DFT results

Crystal & Space group & System & Method & Remark & Result \\
\hline
hafnium molybdate & No. 12 & - & r2SCANh & - & calculated energy gap 4.24 eV \\
(101̄0) In₂Rh₃Mg surface & No. 164 & 15.5 Å slab & HSE03 & - & work function φ 4.27 eV \\
Ga₃AuRh & No. 12 & - & DFT-r2SCAN & - & unit cell dimension a 8.407 Å; b 5.447 Å; c lattice constant 8.377 Å; D_calc 10.06 g/cm^3; mean nearest-neighbor separation 2.544 Å; conventional unit-cell parameter β 118.9 degrees \\
HfGe₄SiN₈ & No. 160 & O_N (next to 1 Si), 1 of 32 replaced & r2SCAN+D3(BJ)-ATM & - & ΔE_sub -1.93 eV \\
Zr₄TiHfN₂ & No. 12 & - & optB88-vdW & - & calculated energy gap 0.00 eV \\
MgScZnIn & F-43m & - & DFT-PBEsol & - & softest optical mode frequency at q = 0 (negative if unstable) 113.0 cm^-1 \\
MnLiNaBr₂Cl₂ & No. 6 & - & DFT (LDA) & - & magnetic moment 0.71 Bohr magnetons per atom \\
K3BiAs6Se12 & P-3 & neutral Se-on-As antisite, 44-atom cell, from the pure elements & optB88-vdW & doubtful: it includes the strain energy of another functional's geometry & formation energy 1.18 eV \\